Calculated properties

formula; symmetry; system; theory; remark; result
B7P2As3Sb2; R3m, No. 160; point defect Ni_B (next to 1 As and 3 P), substituted fraction x = 1/28; HSE06; doubtful: the moment doesn't fit the electron count, so bands are partly filled on this k-mesh; "total spin magnetic moment of the cell 2 μ_B; highest spin magnetic moment among all atomic sites 0.890 μ_B"
rubidium superoxide; C2/c, No. 15; -; HSE06; -; calculated band gap 0.0 eV
(0 1 0) Mg4La2IrRh surface; Amm2, No. 38; 4.1 Å slab; r²SCAN+SOC; -; workfunction 3.0 eV
(1 0 0) BaCo2Ge2 surface; I4/mmm, No. 139; 4.0 Å slab; r2SCAN; doubtful; workfunction 4.4 eV